Calculated properties

Cl-Si(100) surface (2×1, 1 Cl on each dimer atom), etch step Cl2(g) → Cl (on the site's neighbour Si) + Cl (on the site's own Si), with the surface's Si-Si parted (the first reaction of Cl2 near the Si-O back bond of (*O)(*Si)(*SiCl)SiCl; O inserted in one of its back bonds), computational cell spanning 1.18 nm² in the surface plane by rev-vdW-DF2//r²SCAN+rVV10 (remark: not checked against measurements) => adsorption energy before reaction (negative if bound) -0.21 eV, reaction energy (from the separated reactants to the product) -2.20 eV
α-cristobalite SiO2(101) with 4.9 single silanols per nm², etch step (*O)SiF3 + CH3F(g) → *OCH3 + SiF4(g) (CH3F breaking the last Si-O back bond; once the site has reacted with 2 HF), 1.63 nm² cell by HSE06-D3(BJ)//r²SCAN+rVV10 with a CCSD(T) cluster correction (remark: not checked against measurements) => adsorption energy before reaction (negative if bound) -0.34 eV, reaction energy (from the separated reactants to the separated products) -0.17 eV, reaction energy (from the separated reactants to the adsorbed products, before desorption) -0.23 eV, desorption energy of the gaseous product 0.06 eV
otherwise H-covered 4H-SiC(0001) with bilayer steps, reaction SiCl4(g) → SiCl3* + Cl* (dissociative adsorption; SiCl3 goes to the C atom and Cl to the Si atom) at an atom of a step's edge and the lower terrace's nearest (bare C and bare Si), 2.62 nm² cell by rev-vdW-DF2//r²SCAN+rVV10 (remark: not checked against measurements) => adsorption energy before reaction (negative if bound) -0.35 eV, reaction energy (from the separated reactants to the product) -2.31 eV
otherwise H-terminated Si(001)-(2×1), reaction Ge2H6(g) → Ge2H5* + H* (dissociative adsorption; Ge2H5 goes to the Ge atom and H to the Si atom) at the two atoms of one dimer (bare Si and bare Ge), cell cross-section 2.36 nm² parallel to the surface by ωB97M-V//r²SCAN+rVV10 (remark: not checked against measurements) => adsorption energy before reaction (negative if bound) -0.65 eV, reaction energy (from the separated reactants to the product) -2.60 eV